Computed values

1. alpha-quartz SiO2 (space group P3221), C_{Si}-Ge_{Si}, charge 0, C1 symmetry, local vibrational mode: the 3rd highest of 5, in a phonon gap: HSE06 at r2SCAN's lattice (remark: its lab check passed, but had no case like this) harmonic wavenumber 1011 cm-1